DFT results

Crystal & Case & Theory & d(Ir–F) for the bond broken by the reaction [Å] & Mayer bond order for the iridium–fluorine bond that undergoes cleavage in the reaction & H–F distance (bond formed in the reaction) [Å] & Mayer bond order of the new H–F bond made by the reaction \\
\hline
IrF$_5$···HF complex in the exit channel of the gas-phase abstraction reaction between IrF$_6$ and atomic hydrogen & in the S = 1 spin state & ωB97X-D3(BJ) & 2.14 & 0.32 & 0.96 & 0.87 \\